Computed values

formula	space group	method	result
In₆Ti₅Sc	Immm	r2SCAN	electron occupation of the 5p subshell per indium atom 2.5; In 5p-band center vs. EF (occupied states) -3.15 eV
BiLa₇Br₁₂	R3̄m	r²SCAN+rVV10	electron occupation of the 5d subshell per lanthanum atom 1.8; La 5d-band center vs. EF (occupied states) -3.35 eV; electron occupation of the 4f subshell per lanthanum atom 0.2; La 4f-band center vs. EF (occupied states) -3.07 eV; electron occupation of the 6s subshell per bismuth atom 1.7; Bi 6s-band center vs. EF (occupied states) -10.86 eV
SnNb₂Ti	P4/mmm	r2SCAN	electron occupation of the 5p subshell per tin atom 3.0; Sn 5p-band center vs. EF (occupied states) -3.36 eV
Sc₆SbP₂Se₃	C2/m	r2SCAN	electron occupation of the 3d subshell per scandium atom 1.9; Sc 3d-band center vs. EF (occupied states) -3.13 eV; electron occupation of the 5s subshell per antimony atom 1.5; Sb 5s-band center vs. EF (occupied states) -10.03 eV; electron occupation of the 5p subshell per antimony atom 4.0; Sb 5p-band center vs. EF (occupied states) -3.00 eV
In₂AuY	P4/mmm	r2SCAN	electron occupation of the 5p subshell per indium atom 2.1; In 5p-band center vs. EF (occupied states) -2.98 eV
AuBiAg₂Cl₆	P1	r²SCAN+rVV10	electron occupation of the 4d subshell per silver atom 9.9; band center ε_4d − E_VBM of occupied Ag states -2.11 eV; electron occupation of the 6s subshell per bismuth atom 2.0; band center ε_6s − E_VBM of occupied Bi states -9.75 eV; electron occupation of the 6p subshell per bismuth atom 1.8; electron occupation of the 5d subshell per gold atom 9.6
Pt₃Pr₃Sb₄	I4̄3d	r2SCAN	electron occupation of the 5p subshell per antimony atom 3.5; Sb 5p-band center vs. EF (occupied states) -2.71 eV
GaCuPdNi	F4̄3m	r2SCAN	electron occupation of the 4s subshell per gallium atom 1.2; Ga 4s-band center vs. EF (occupied states) -7.48 eV; electron occupation of the 4p subshell per gallium atom 2.5; Ga 4p-band center vs. EF (occupied states) -4.08 eV
SrCaRh	Pmma	r2SCAN	electron occupation of the 4d subshell per rhodium atom 9.0; Rh 4d-band center vs. EF (occupied states) -1.54 eV
CoSrBaO₄	P2₁/m	r²SCAN+U	electron occupation of the 5p subshell per barium atom 5.9; band center ε_5p − E_VBM of occupied Ba states -10.83 eV; electron occupation of the 3d subshell per cobalt atom 6.7; band center ε_3d − E_VBM of occupied Co states -4.90 eV; electron occupation of the 2p subshell per oxygen atom 5.2; band center ε_2p − E_VBM of occupied O states -1.85 eV
Ag₂CaGeSe₄	I222	r²SCAN+rVV10	electron occupation of the 4d subshell per silver atom 9.8; band center ε_4d − E_VBM of occupied Ag states -4.68 eV; electron occupation of the 4s subshell per germanium atom 1.3; band center ε_4s − E_VBM of occupied Ge states -11.08 eV; electron occupation of the 4p subshell per germanium atom 2.3; electron occupation of the 4p subshell per selenium atom 4.8
CdAg₃Cl₈	C2/m	r²SCAN+rVV10	electron occupation of the 4d subshell per silver atom 9.5; Ag 4d-band center vs. EF (occupied states) -3.51 eV; electron occupation of the 4d subshell per cadmium atom 10; Cd 4d-band center vs. EF (occupied states) -7.45 eV; electron occupation of the 3p subshell per chlorine atom 5.5; Cl 3p-band center vs. EF (occupied states) -2.67 eV
SnPt₆Ni₂	C2/m	r2SCAN	electron occupation of the 3d subshell per nickel atom 8.7; Ni 3d-band center vs. EF (occupied states) -2.05 eV; electron occupation of the 5d subshell per platinum atom 9.0; Pt 5d-band center vs. EF (occupied states) -3.59 eV; electron occupation of the 5s subshell per tin atom 1.3; Sn 5s-band center vs. EF (occupied states) -9.01 eV
In₂PtRhMg₄	P6̄m2	r2SCAN	electron occupation of the 5p subshell per indium atom 2.8; In 5p-band center vs. EF (occupied states) -2.83 eV
C₂₂H₁₆CoN₁₄S₂	P1̄	r²SCAN+rVV10	electron occupation of the 3d subshell per cobalt atom 7.2; band center ε_3d − E_VBM of occupied Co states -1.96 eV; electron occupation of the 2p subshell per carbon atom 2.4; band center ε_2p − E_VBM of occupied C states -5.99 eV; electron occupation of the 2p subshell per nitrogen atom 3.1; band center ε_2p − E_VBM of occupied N states -5.19 eV
Dy₂PrK₃S₆	C2/m	r²SCAN+rVV10	electron occupation of the 3p subshell per potassium atom 6.0; band center ε_3p − E_VBM of occupied K states -12.67 eV; electron occupation of the 5d subshell per praseodymium atom 1.8; electron occupation of the 5d subshell per dysprosium atom 1.8; electron occupation of the 3p subshell per sulfur atom 4.9; band center ε_3p − E_VBM of occupied S states -1.37 eV